First-principles data

crystal & space group & system & method & remark & result \\
\hline
wurtzite GaN & P63mc, #186 & silicon in an interstitial position, q = +4 & GGA-PBEsol & - & smallest eigenvalue of the on-site force-constant matrix of Si 25.6 eV/Å²; middle eigenvalue of the on-site force-constant matrix of Si 26.0 eV/Å²; Si self-force constant along the stiffest principal axis 38.1 eV/Å² \\
zincblende InAs & - & silicon dopant on an indium site, q = +1 & r²SCAN & the host's gap nearly or wholly closes in this functional & onsite force constant Φ_ii of the silicon atom along any direction 10.4 eV/Å² \\
α-Al2O3 & - & silicon in an interstitial position, q = +4 & GGA-PBEsol & - & smallest eigenvalue of the on-site force-constant matrix of Si 30.5 eV/Å²; middle eigenvalue of the on-site force-constant matrix of Si 30.5 eV/Å²; Si self-force constant along the stiffest principal axis 47.7 eV/Å² \\
diamond-cubic Ge & Fd-3m & Si on Ge's site, neutral & HSE06 & - & onsite force constant Φ_ii of the silicon atom along any direction 12.7 eV/Å² \\